{"formula": "NiBeP", "sg": "F-43m", "case": "(110) surface, no spin", "xc": "r²SCAN", "remark": "perhaps lowered by a distortion", "γ_surf [J/m^2]": 1.45}
{"formula": "ZnRuO₄", "sg": "#13", "case": "(101) facet", "xc": "r²SCAN", "γ_surf [J/m^2]": 0.67}
{"formula": "SrGa₂B₂O₇", "sg": "#63", "case": "(001) facet", "xc": "r²SCAN", "γ_surf [J/m^2]": 1.05}
{"formula": "Ba₃SrO₄", "sg": "#221", "case": "(210) facet", "xc": "r²SCAN", "γ_surf [J/m^2]": 0.63}
{"formula": "Ca₃SnSi₂O₉", "sg": "#14", "case": "(100) facet", "xc": "r²SCAN", "γ_surf [J/m^2]": 1.18}
{"formula": "Fe₂CoSn", "sg": "#216", "case": "(111) facet", "xc": "r²SCAN", "γ_surf [J/m^2]": 1.72}
{"formula": "TiMnGa2", "sg": "P4/mmm", "case": "(311) surface", "xc": "r²SCAN", "γ_surf [J/m^2]": 1.59}
{"formula": "Th₃Pd₄", "sg": "#148", "case": "(101̄0) facet", "xc": "r2SCAN+rVV10", "γ_surf [J/m^2]": 1.47}
{"formula": "LiBC₄N₄", "sg": "#215", "case": "(110) facet", "xc": "r2SCAN+rVV10", "γ_surf [J/m^2]": 0.30}
{"formula": "La₅Au₂", "sg": "#15", "case": "(111̄) facet", "xc": "r²SCAN", "γ_surf [J/m^2]": 0.85}
{"formula": "Ti2MoGe6", "sg": "C222", "case": "(001) surface", "xc": "r²SCAN", "γ_surf [J/m^2]": 1.57}
{"formula": "CuCdGaTe₃", "sg": "#8", "case": "(100) facet", "xc": "r²SCAN", "remark": "may be polar", "γ_surf [J/m^2]": 0.37}